Within PBEsol, Mn<sub>2</sub>Pt<sub>3</sub>Co<sub>4</sub> [C2/m, no. 12] (biaxial ε<sub>∥</sub> = -3.6%, (001) plane) is found to have a net magnetic moment of 1.22 μB/atom.
Within PBEsol, Ti2Co3Ni2Al3 [P4mm] (+3% uniaxial strain along [100]) is found to have a net magnetic moment of 0.02 μB/atom.
Within r2SCAN, AgF6Mn [R-3, No. 148] (remark: doubtful) is found to have a net magnetic moment of 0.25 μB/atom.
NiRuMo<sub>2</sub>Si<sub>2</sub> [F-43m, no. 216] was studied in SOGGA11, where its net magnetic moment equals 0.00 μB/atom.
brunogeierite (GeFe<sub>2</sub>O<sub>4</sub>) was studied in PBEsol, where its net magnetic moment equals 1.14 μB/atom.
Within PBEsol, TaTiCrC<sub>3</sub> [Imm2, no. 44] is found to have a net magnetic moment of 0.25 μB/atom.
Within LDA, Co<sub>3</sub>U [R-3m, no. 166] (under biaxial strain of +4.5% in the (0001) plane, other dimensions fixed) is found to have a net magnetic moment of 0.00 μB/atom.
When Fe2O3 (α (hematite), R-3c) at ambient pressure is measured, the saturation moment per atom is 0.002 μB (in a saturating field, along perpendicular to [111], weak ferromagnetic moment of canted antiferromagnet). Within r2SCAN+rVV10, alpha-Fe2O3 [R-3c] (at 5 GPa) (remark: doubtful: the run may have ended in a false, metastable or unconverged electronic or spin state) is found to have a net magnetic moment of 1.20 μB/atom.
SnCr<sub>2</sub>NiO<sub>6</sub> [R3, no. 146] was studied in PBEsol+SOC, where its net magnetic moment equals 0.40 μB/atom.
Within r2SCAN, SnCo<sub>6</sub>Hf [P4/mmm, no. 123] is found to have a net magnetic moment of 1.03 μB/atom.
InMnAgTe<sub>3</sub> [Cm, no. 8] (moments aligned ↑↑↓) was studied in PBEsol, where its net magnetic moment equals 0.28 μB/atom.
MnK<sub>2</sub>S<sub>2</sub> [Ibam, no. 72] ([100] axis strained uniaxially by +0.75%) was studied in LAK, where its net magnetic moment equals 1.00 μB/atom.
Sn<sub>2</sub>VSe<sub>6</sub> [C2/m, no. 12] (+3% axial strain along [010] at fixed cross-section) was studied in r2SCAN+D3(BJ) (remark: doubtful: the k-mesh, or the interpolation on it, may be too coarse), where its net magnetic moment equals 0.13 μB/atom.
Within PBEsol, NiCoV<sub>2</sub>Si<sub>2</sub> [P-4m2, no. 115] (biaxial ε<sub>∥</sub> = +0.5%, (001) plane) (remark: doubtful) is found to have a net magnetic moment of 0.06 μB/atom.
Nb2VS4Te2 [P3m1] was studied in r2SCAN+D3(BJ), where its net magnetic moment equals 0.13 μB/atom.
Within PBEsol, NiFeB<sub>2</sub> [Amm2, no. 38] is found to have a net magnetic moment of 0.24 μB/atom.